{"formula": "AgAuBa₃", "sg": "Pnma", "xc": "r2SCAN+rVV10", "remark": "with most of the surface rearranged", "equilibrium crystal shape (ECS) elongation": 1.1, "flatness of the crystal's equilibrium form": 1.04, "area fraction of the dominant facet family in the Wulff shape [%]": 31, "weighted surface energy γ̄ (Wulff shape) [J/m²]": 0.48, "E_f of a 5 nm nanoparticle [eV/atom]": -0.233, "degree of sphericity of the equilibrium crystal habit": 0.96}
{"formula": "Ge₂Lu₆PtSi₈", "sg": "Pmm2", "case": "compare: mixture", "xc": "DFT-LDA", "calculated Eg (LDA) [eV]": 0.00}
{"formula": "Pt8Cu3Ag5", "sg": "R-3m", "xc": "r2SCAN+rVV10", "formation energy per atom [eV/atom]": -0.08}
{"formula": "AlB₃BeO₇(221)", "sg": "C222₁", "xc": "r2SCAN meta-GGA", "surface energy σ [J/m²]": 1.37}
{"formula": "Bi₂NNb₃", "sg": "I4/mmm", "xc": "r2SCAN meta-GGA", "K0 [GPa]": 52}
{"formula": "H₃K₃S₂Se", "sg": "P1̄", "xc": "r2SCAN meta-GGA", "theoretical density [g/cm^3]": 2.02, "energy above the convex hull of competing phases [meV atom⁻¹]": 2, "crystal binding energy relative to isolated atoms [eV/atom]": 2.88}
{"formula": "AuN₂Ta", "sg": "R3̄m", "xc": "HSE06 hybrid DFT", "calculated smallest direct band-gap energy Eg,dir [eV]": 1.00, "calculated Eg (with SOC) [eV]": 0.66}
{"formula": "FO₄Y₃", "sg": "Cmc2₁", "case": "H interstitial (Hᵢ)", "xc": "the study of a defect (r2SCAN, against HSE06's band edges)", "defect formation energy for a midgap Fermi level, minimized over the allowed atomic chemical potentials [eV]": 0.42}
{"formula": "CdIn₄Li₄S₆Se₄Zn", "sg": "C2", "xc": "r2SCAN+rVV10", "K0 [GPa]": 45}
{"formula": "RhPt3Si2", "sg": "P-4m2", "case": "(101) surface", "xc": "r2SCAN meta-GGA", "surface energy σ [J/m²]": 1.72}
{"formula": "Pb2Al3O6", "sg": "C2/c", "xc": "r2SCAN meta-GGA", "magnetization M [Bohr magnetons per atom]": 0.00}
{"formula": "Ba₂Hf₂O₁₄SSeSn₂Sr₆", "sg": "C2", "xc": "r2SCAN meta-GGA", "shear modulus of elasticity [GPa]": 61, "Young's modulus [GPa]": 153}
{"formula": "La₂O₉Ti₃", "sg": "C2/m", "xc": "r2SCAN meta-GGA", "formation energy per atom [eV/atom]": -3.54}
{"formula": "O₃₂PdSn₈Sr₁₅(001)", "sg": "Pm", "xc": "r2SCAN meta-GGA", "surface energy σ [J/m²]": 0.82}
{"formula": "BaPb3Co5Mn3F24", "sg": "P1", "xc": "HSE06 hybrid DFT", "maximum atomic magnetic moment μ_max [μB]": 4.25, "μ_0M_s [T]": 0.08, "FM stabilisation energy against the most favourable competing order [meV per magnetic atom]": -27}
{"formula": "Ag₁₆B₈Ga₇O₃₂Tl", "sg": "I4̄", "xc": "r2SCANh", "energy above the convex hull of competing phases [meV atom⁻¹]": 114}
{"formula": "BeAl₂O₄ (beryllium aluminate)", "sg": "Fd3̄m", "experimental value": "BeAl2O4 (Pnma): Young's modulus 446 GPa; BeAl2O4 (olivine, Pnma): shear modulus 158.58 GPa (298 K, Hill average from single-crystal constants, ultrasonic pulse)", "xc": "r2SCAN+rVV10", "shear modulus of elasticity [GPa]": 169, "Young's modulus [GPa]": 407}
{"formula": "Chevrel-phase Mo₃Se₄(213̄1)", "xc": "r2SCAN meta-GGA", "surface energy σ [J/m²]": 0.40}
{"formula": "AlPtSc", "sg": "Pnma", "xc": "HSEsol", "calculated band gap Eg [eV]": 0.00}
{"formula": "Co₈Hf₆Sc₃", "sg": "P4/m", "xc": "r2SCAN meta-GGA", "magnetization M [Bohr magnetons per atom]": 0.38}
{"formula": "O₆RaSr₂", "sg": "C2/m", "xc": "r2SCAN meta-GGA", "formation energy per atom [eV/atom]": -2.03}
{"formula": "Al₅LiTe₈", "sg": "C2", "xc": "r2SCAN+rVV10", "magnetization M [Bohr magnetons per atom]": 0.00}
{"formula": "Au₈Ge₅P₁₁", "sg": "P1", "xc": "r2SCAN meta-GGA", "average volume per atom [Å^3/atom]": 19.5}
{"formula": "Cd2SnSiP4", "sg": "I-4", "xc": "HSE06 hybrid DFT", "calculated smallest direct band-gap energy Eg,dir [eV]": 1.96, "calculated Eg (with SOC) [eV]": 1.95}
{"formula": "AsCaPd", "sg": "I4₁md", "xc": "r2SCAN+rVV10", "formation energy per atom [eV/atom]": -1.05}
{"formula": "Ca₃IrO₆", "sg": "R3̄", "xc": "r2SCAN meta-GGA", "theoretical density [g/cm^3]": 4.91, "energy above the convex hull of competing phases [meV atom⁻¹]": -48, "crystal binding energy relative to isolated atoms [eV/atom]": 5.41}
{"formula": "IrSiV(111)", "sg": "F4̄3m", "xc": "r2SCAN meta-GGA", "remark": "may be polar", "surface energy σ [J/m²]": 2.19}
{"formula": "Hf₇O₁₆Pd", "sg": "P1", "xc": "r2SCAN meta-GGA", "formation energy per atom [eV/atom]": -3.33}
{"formula": "N₉Na₂W₆", "sg": "P6̄2m", "xc": "r2SCAN meta-GGA", "formation energy per atom [eV/atom]": -0.57}
{"formula": "Nb9Se2S2", "sg": "C2/m", "xc": "r2SCAN meta-GGA", "magnetization M [Bohr magnetons per atom]": 0.00}
{"formula": "marcasite ruthenium diphosphide", "experimental value": "optical gap 0.8 eV (298 K)", "xc": "HSE06 hybrid DFT", "calculated band gap Eg [eV]": 1.06}
{"formula": "Sr2IrO5", "sg": "R3", "xc": "r2SCAN meta-GGA", "calculated band gap Eg [eV]": 0.90}